Calculated properties

Q: What does optB88-vdW on rev-vdW-DF2 geometries give for an ordered monolayer of the carboxylic acid C13H26O2 (R-COOH → RCOO* + H*, R = dodecyl, H* on a surface anion) on bare tetragonal SrTiO3(001), TiO2-ended (4.95 molecules per nm², 3 per cell) (remark: this kind of calculation missed its lab check; such changes were mostly too negative)?
A: The Φ_coated − Φ_uncoated (step in E_vac at zero band bending) is -0.83 eV.

Q: What does optB88-vdW on rev-vdW-DF2 geometries give for an ordered monolayer of the thiol C11H24OS (R-SH → RS* + ½ H2, R = 11-hydroxyundecyl) on pristine NiAl(110) (coverage 4.33 molecules nm⁻², 1 per surface cell) (remark: this kind of calculation missed its lab check; such changes were mostly too negative; noisy by about 0.05 eV)?
A: The coating-induced work function change is -1.07 eV.

Q: What does rev-vdW-DF2 give for an ordered monolayer of the phosphonic acid C12H27O3P (R-PO(OH)2 → RPO3H* + H*, R = dodecyl, H* on a surface anion) on pristine (0001) surface of hexagonal La2O3 (coverage 4.99 molecules nm⁻², 2 per surface cell) (remark: this kind of calculation missed its lab check; such changes were mostly too negative; protons moved, so the layer isn't quite the equation's product; includes a rearrangement of the surface)?
A: The Φ_coated − Φ_uncoated (step in E_vac at zero band bending) is -0.19 eV.

Task: estimate the rev-vdW-DF2 result for an ordered monolayer of the sulfonic acid C10H5F17O3S (R-SO3H → RSO3* + H*, R = 1H,1H,2H,2H-perfluorodecyl, H* on a surface anion) on bare MgO(100) (3.25 molecules per nm², 2 per cell) (remark: this kind of calculation missed its lab check; such changes were mostly too negative).
Answer: Φ_coated − Φ_uncoated (step in E_vac at zero band bending) 1.64 eV

Task: estimate the r2SCAN+rVV10 on rev-vdW-DF2 geometries result for an ordered monolayer of the phosphonic acid C11H23O3P (R-PO(OH)2 → RPO3H* + ½ H2, R = undec-10-enyl) on bare Ni(111) (4.81 molecules per nm², 1 per cell) (remark: this kind of calculation missed its lab check; such changes were mostly too negative).
Answer: coating-induced work function change -0.81 eV

Q: What does BEEF-vdW on rev-vdW-DF2 geometries give for an ordered monolayer of the carboxylic acid C11H5F17O2 (R-COOH → RCOO* + H*, R = 1H,1H,2H,2H-perfluorodecyl, H* on a surface anion) on bare w-ZnO(10-10) (coverage 2.98 molecules nm⁻², 1 per surface cell) (remark: this kind of calculation missed its lab check; such changes were mostly too negative)?
A: The Φ_coated − Φ_uncoated (step in E_vac at zero band bending) is 0.53 eV.

Task: estimate the BEEF-vdW on rev-vdW-DF2 geometries result for an ordered monolayer of the phosphonic acid C10H6F17O3P (R-PO(OH)2 → RPO3* + H2, R = 1H,1H,2H,2H-perfluorodecyl) on clean Co(0001) (coverage 3.17 molecules nm⁻², 1 per surface cell) (remark: this kind of calculation missed its lab check; such changes were mostly too negative).
Answer: coating-induced work function change 0.15 eV

Task: estimate the r2SCAN+rVV10 on rev-vdW-DF2 geometries result for an ordered monolayer of the alcohol C12H26O (R-OH → RO* + ½ H2, R = dodecyl) on clean Ir(111) (coverage 5.24 molecules nm⁻², 1 per surface cell) (remark: this kind of calculation missed its lab check; such changes were mostly too negative).
Answer: coating-induced work function change -1.16 eV

Q: What does rev-vdW-DF2 give for an ordered monolayer of the thiol C11H22S (R-SH → RS* + H*, R = undec-10-enyl, H* on a surface anion) on pristine GaN(10-10) (coverage 3.04 molecules nm⁻², 1 per surface cell) (remark: this kind of calculation missed its lab check; such changes were mostly too negative)?
A: The Φ_coated − Φ_uncoated (step in E_vac at zero band bending) is -0.01 eV.

Task: estimate the r2SCAN+rVV10 on rev-vdW-DF2 geometries result for an ordered monolayer of the alcohol C10H5F17O (R-OH → RO* + ½ H2, R = 1H,1H,2H,2H-perfluorodecyl) on pristine RuAl(110) (coverage 2.66 molecules nm⁻², 1 per surface cell) (remark: this kind of calculation missed its lab check; r2SCAN+rVV10's magnetism here may be an artefact; such changes were mostly too negative).
Answer: coating-induced work function change 0.23 eV

Task: estimate the rev-vdW-DF2 result for an ordered monolayer of the thiol C12H23F3S (R-SH → RS* + ½ H2, R = 12,12,12-trifluorododecyl) on bare Ag(111) (3.97 molecules per nm², 2 per cell) (remark: this kind of calculation missed its lab check; without the metal adatoms that real thiolates bind; such changes were mostly too negative).
Answer: coating-induced work function change 0.41 eV